initially adsorbate-free p(2×2) asymmetric-dimer Si(100) slab with Cl added at an areal density of 10.2 nm⁻², one impact of a neutral 15 eV Ar atom, incident along the normal, aimed at a point 0.1 Å from the middle of the widest gap between the top atoms, on a line that passes 0.29 Å from Cl 1.1 Å below the top and 0.60 Å from Si 3.0 Å below the top, slab at 0 K by r²SCAN (remark: not checked against measurements; one trajectory, not a mean) -> lasting energy change (of the relaxed slab and whatever left it, at rest, over the untouched slab and the free projectile) 2.65 eV